Crystal & Symmetry & Theory & Formation enthalpy [eV per atom] \\
\hline
CuHgInTe3 & C2221 & HSE06+D3 & -0.3 \\
Mg$_2$CdZnO$_4$ & I$\bar{4}$2m & r2SCAN & -2.1 \\